First-principles data

Compound; Symmetry; System; Method; Remark; Result
K2CdZnP2; #187; -; PET-MAD-S 1.6 (machine-learned potential); -; wavenumber of the lowest-lying optical phonon at the Brillouin zone centre (negative if imaginary) 55.14 cm^-1
WMo3SeTe7; Pm; -; vdW-DF2; doubtful: it includes the strain energy of another functional's geometry; E_form 0.06 eV per atom
SrBiO2I; #63; uniaxially strained by -1.5% along [100]; PBEsol+D3; -; average electron effective mass 0.52 m_e
AlGaN2; P3m1; -; MS2; -; average electron effective mass 0.23 m_e